First-principles data

- triclinic Mg5ZnS2Se2Te2 [P1]: LDA (remark: doubtful: it includes the strain energy of another functional's geometry) energy of formation -1.06 eV per atom